First-principles data

PBEsol predicts that an atomic I adsorbate on the (0001)-oriented surface of ruthenium (Ru) in P6₃/mmc (stepped (011̄9), unreconstructed, step type: A (close-packed, square microfacet), step sequence: alternating A/B, avg. terrace width: 10.5 Å, I line density: 1 per 8.1 Å of step, I site: fcc hollow at the step, bonded neighbors: 1 Ru (step edge) + 2 Ru (terrace)) has a height above the unrelaxed step edge of 2.10 Å, an offset from the unrelaxed step edge towards the lower terrace of -1.42 Å and a shortest I-Ru distance of 2.68 Å. PBEsol gives a foreign Co atom on the (111) crystal face of copper (Cu) in Fm3̄m (substitutional Co on a first-layer Cu site at the base of the {100}-microfaceted (A) step of unreconstructed (557), terrace width 12.4 Å, Co spacing 7.6 Å along the step) a height above the unrelaxed step edge of -2.07 Å, an offset from the unrelaxed step edge towards the lower terrace of 1.50 Å and a shortest Co-Cu distance of 2.48 Å.